According to RPBE//r2SCAN+rVV10, the reaction N-H* + ZrCl4 → N-ZrCl3* + HCl (first ligand exchange) on NH₂/H-terminated Si(100)-(2×1) (one of each per dimer, all NH₂ on the same side of the dimer row) (slab area 1.18 nm² per cell) (remark: r2SCAN+rVV10 missed its lab check on barriers; a higher saddle may lie on the way) has an activation barrier (from the adsorbed state) of 0.72 eV, a transition-state energy (relative to the separated reactants) of 0.47 eV, a reverse barrier (from an intermediate) of 0.46 eV and an overall barrier (largest rise from any state to a later one, desorption included) of 0.95 eV.

At the r2SCAN+rVV10 level, the etch step (*O)3Si(CH3) + HCl(g) → (*O)2SiCl(CH3) + *OH (HCl breaking the Si-O back bond) on amorphous SiO2 with 4.1 Si-CH3 per nm² (at the Si that starts bonded to O at 1.62, O at 1.64, O at 1.67 and C at 1.85 Å, whose 1.62 Å bond breaks, 1.45 nm² cell) (remark: this method missed its lab check on barriers; a higher saddle may lie on the way; may include the release of crowding strain; one patch of a glass that a learned potential made; one site of one small amorphous model; the saddle covers only part of the step) shows an activation barrier (from the adsorbed state) of 1.20 eV, a transition-state energy (relative to the separated reactants) of 0.88 eV and a reverse barrier of 0.27 eV.

According to ωB97M-V//r2SCAN+rVV10, the reaction toluidine → toluidine* (which only swaps a proton with the surface; toluidine = p-toluidine) on amorphous HfO2 with 6.7 OH per nm² (1.19 nm² cell) (remark: r2SCAN+rVV10 missed its lab check on barriers; one patch of a glass that a learned potential made; the step only swaps a proton, and leaves the molecule whole) has an activation barrier (from the adsorbed state) of 1.27 eV and a transition-state energy (relative to the separated reactants) of -0.39 eV.

According to RPBE//r2SCAN+rVV10, the reaction SiMe2(C2H4CF3)(NMe2) → C7H15F3NSi* + H* (by C-H scission; SiMe2(C2H4CF3)(NMe2) = (dimethylamino)dimethyl(3,3,3-trifluoropropyl)silane) on bare (0001) face of ruthenium (simulation cell cross-section 1.01 nm²) (remark: r2SCAN+rVV10 missed its lab check on barriers; crowded by its periodic images) has an activation barrier (from the adsorbed state) of 0.60 eV and a transition-state energy (relative to the separated reactants) of 1.52 eV.